Computed values

- gas-phase abstraction TiCpCl3 + GeH3 → TiCpCl2 + GeH3Cl: PBE0-D3(BJ)//ωB97X-D3(BJ) (remark: the same calculation in ωB97M-V missed its lab check on activation energies) enthalpy of activation at 298 K (doublet pathway, from separated reactants) -9.1 kJ/mol
- gas-phase reaction MoH2Cp2 + SiH(OSiH3)3 → MoH(Si(OSiH3)3)Cp2 + H2, second reactant: a molecular model of a hydride; surface modeled: silica: r²SCAN-D4//ωB97X-D3(BJ) (remark: not checked against measurements) Δ‡H at 298 K (singlet PES, referenced to separated reactants) 167.4 kJ/mol
- gas-phase protolysis TaH3Cp2 + N2H4 → TaH3(NH2NH)Cp + CpH: r²SCAN-D4//ωB97X-D3(BJ) (remark: the same calculation in ωB97M-V missed its lab check on activation energies) Δ‡H at 298 K (singlet PES, referenced to separated reactants) 107.5 kJ/mol
- the gas-phase abstraction Pt(CH3)2(cod) + NH2 → Pt(CH2)(CH3)(cod) + NH3, cod: 1,5-cyclooctadiene: PW6B95-D3(BJ)//ωB97X-D3(BJ) (remark: the same calculation in ωB97M-V missed its lab check on activation energies) enthalpy of activation at 298 K (doublet pathway, from separated reactants) 9.8 kJ/mol
- the gas-phase silylation PtCl2(CO)2 + Si2Cl6 → Pt(SiCl3)Cl(CO)2 + SiCl4: PW6B95-D3(BJ)//ωB97X-D3(BJ) (remark: not checked against measurements) Δ‡H at 298 K (singlet PES, referenced to separated reactants) 169.5 kJ/mol
- gas-phase proton-transfer reaction Ta(CH3O)Cl4 + CH3OH → Ta(CH3O)2Cl3 + HCl: r²SCAN-D4//ωB97X-D3(BJ) (remark: the same calculation in ωB97M-V missed its lab check on activation energies) Δ‡H at 298 K (singlet PES, referenced to separated reactants) -22.2 kJ/mol
- gas-phase protolysis WH2Cp2 + CH3C(O)OH → WH2(CH3C(O)O)Cp + CpH: ωB97M-V//ωB97X-D3(BJ) (remark: this method missed its lab check on activation energies) Δ‡H at 298 K (singlet PES, referenced to separated reactants) 145.9 kJ/mol
- ligand-exchange pathway from SiCl(CH2CH3)2(CH3) + Zn(C2H5)2 to SiCl(CH2CH3)3 + Zn(C2H5)(CH3) in the gas phase: PW6B95-D3(BJ)//ωB97X-D3(BJ) (remark: not checked against measurements; a lower saddle may exist) Δ‡H at 298 K (singlet PES, referenced to separated reactants) 161.7 kJ/mol
- gas-phase insertion MoCp2Cl2 + SiCl2 → Mo(SiCl3)Cp2Cl: PW6B95-D3(BJ)//ωB97X-D3(BJ) (remark: the same calculation in ωB97M-V missed its lab check on activation energies; spin-contaminated) Δ‡H at 298 K (singlet PES, referenced to separated reactants) -10.7 kJ/mol
- ligand-exchange pathway from TaH2Cl3 + SiH4 to TaH3Cl2 + SiH3Cl in the gas phase: PBE0-D3(BJ)//ωB97X-D3(BJ) (remark: not checked against measurements) Δ‡H at 298 K (singlet PES, referenced to separated reactants) 69.2 kJ/mol
- the gas-phase protolysis Ti(N(CH3)2)4 + (CH3)2NNH2 → Ti(CH3N(CH3)NH)(N(CH3)2)3 + HN(CH3)2: ωB97M-V//ωB97X-D3(BJ) (remark: this method missed its lab check on activation energies) Δ‡H at 298 K (singlet PES, referenced to separated reactants) 29.4 kJ/mol
- the gas-phase protolysis Ti(CH3O)Cl3 + CH3OH → Ti(CH3O)2Cl2 + HCl: ωB97M-V//ωB97X-D3(BJ) (remark: this method missed its lab check on activation energies) Δ‡H at 298 K (singlet PES, referenced to separated reactants) 17.1 kJ/mol